HSE06 predicts that Cu2CdGeTe4 (space group I-42m) has a computed gap between the highest occupied and lowest unoccupied levels of 0.677 eV.
BEEF-vdW gives Ge substituting for As (site 1 of 2) in In3Ga3P4As2 (space group P1) (1 in 6) a computed gap between the highest occupied and lowest unoccupied levels of 0.000 eV.
HSE06 gives Cl substituting for S (site 1 of 2) in HgZn5S4Te2 (space group R3) (1 in 8) a computed gap between the highest occupied and lowest unoccupied levels of 0.173 eV, a net spin magnetic moment per cell of 1 Bohr magnetons and a largest local magnetic moment (spin contribution) of 0.307 Bohr magnetons.
TM gives a neutral P vacancy (site 1 of 3) in ordered GaP0.625Sb0.375 (space group R3) (32-atom cell) a computed gap between the highest occupied and lowest unoccupied levels of 0.000 eV.
B3LYP predicts that Pt replacing Be in beta-BeO (6.25% Pt) has a computed gap between the highest occupied and lowest unoccupied levels of 2.424 eV, a net spin magnetic moment per cell of 2 Bohr magnetons and a largest local magnetic moment (spin contribution) of 1.121 Bohr magnetons.
PBE0 gives Er substituting for La in rhombohedral LaGaO3 (space group R-3c) (1 in 6) a computed gap between the highest occupied and lowest unoccupied levels of 6.178 eV, a net spin magnetic moment per cell of 3 Bohr magnetons and a largest local magnetic moment (spin contribution) of 2.968 Bohr magnetons.
r2SCAN+rVV10 gives Cu substituting for Mg (site 2 of 2) in Mg2SiO4 (space group P-3m1) (1 in 12) a computed gap between the highest occupied and lowest unoccupied levels of 1.045 eV.
optB88-vdW gives vanadium replacing Mo in MoCoGa (space group F-43m) (1 in 8) a computed gap between the highest occupied and lowest unoccupied levels of 0.000 eV.